First-principles data

crystal; symmetry; system; method; density of states N(E) averaged over approximately EF ± 0.2 eV [states/eV per atom]; degree of spin polarisation around EF [%]; largest local magnetic moment (spin contribution) [Bohr magnetons]
Mn2SiGe; P21; (001) surface, 4.6 Å film; GGA-PBE; 0.655; -17.79; 2.750